{"compound": "V_Si near the interface of SiO2 on the polar faces of 4H-SiC", "system": "at a depth of 0.7 Å in 4H-SiC, measured from interface 1 between its Si face (0001) and SiO2", "method": "HISS", "remark": "one site in one model; the same calculation in HSE06 missed its lab check", "transition level above valence band of 4H-SiC (-2/-3) [eV]": 3.25}